r²SCAN+rVV10 gives the band of the symmetric N-H stretch of NH2 bonded to Hf and Si (one mode per cell) at the reacting site after the step N-H* + HfCl4 → N-HfCl3* + HCl on α-cristobalite SiO2(101) surface with 4.9 NH2/nm² (1.6 nm² surface cell) (remark: one of several forms of this termination; the product may have lower forms) an average length of the bonds undergoing the stretching vibration of 1.024 Å and a longitudinal interatomic force constant (Cartesian IFC) of the bond of 37.8 eV/Å². r²SCAN+rVV10 predicts that the band of the Si-H stretch of SiH bonded to three Si (2 modes per cell) at the reacting site before the step Si-H* + HfI4 → Si-HfI3* + HI on dimerized Si(100) slab (2×1 reconstruction, one terminal H per dimer atom) (1.2 nm² surface cell) has an average length of the bonds undergoing the stretching vibration of 1.493 Å and a longitudinal interatomic force constant (Cartesian IFC) of the bond of 16.1 eV/Å².